1. monoclinic NaOH (space group P21/m), +3% uniaxial strain along [010], other dimensions held: PBEsol lowest Γ-point phonon frequency excluding acoustic modes (imaginary reported as negative) -331.7 cm^-1
2. Al2AsSb (space group No. 160): GW (G0W0 from PBE) (remark: doubtful: the k-mesh, or the interpolation on it, may be too coarse) calculated Eg 1.15 eV
3. LiHZnP2O7 (space group P-1): PBE CBM effective mass 0.52 m0
4. vacancy-ordered double perovskite Cs2SnCl6 (space group Fm-3m): WC (remark: doubtful) harmonic mean of the directional hole effective masses 1.876 m0
5. FeNbTe2Se2 (space group No. 187): r2SCAN electronic density of states near the Fermi level (within about 0.2 eV) 0.642 states/eV per atom, near-EF spin polarization -26.30 %, maximum site-projected spin moment 3.003 μB
6. GaPNSb (space group No. 156): SevenNet-0 (machine-learned potential) (remark: doubtful: it relaxed to a cell whose proportions differ from the given one's by over 8%) lowest Γ-point phonon frequency excluding acoustic modes (imaginary reported as negative) 32.67 cm^-1
7. InSc5N6 (space group No. 164): MACE-MPA-0 (machine-learned potential) lowest Γ-point phonon frequency excluding acoustic modes (imaginary reported as negative) 82.52 cm^-1
8. PdAgCu2 (space group No. 123), in the AuAgCu2 lattice: PBEsol (remark: doubtful) mean carrier speed at the Fermi energy 7.837 10⁵ m/s
9. CoNi3V8 (space group No. 221): PW91 electronic density of states near the Fermi level (within about 0.4 eV) 1.741 states/eV per atom, maximum site-projected spin moment 0.000 μB
10. Y6InGaN8 (space group C2/m): LDA (remark: doubtful) CBM effective mass 0.31 m0
11. Cs3Na3O2Br2 (space group Fmmm): SevenNet-0+D3(BJ) (machine-learned potential) (remark: without LO-TO splitting) highest phonon wavenumber at q = 0 (without LO–TO splitting) 371 cm^-1
12. alpha-Sn (space group No. 227), under biaxial strain of +0.5% in the (111) plane: r2SCAN electronic density of states near the Fermi level (within about 0.2 eV) 0.020 states/eV per atom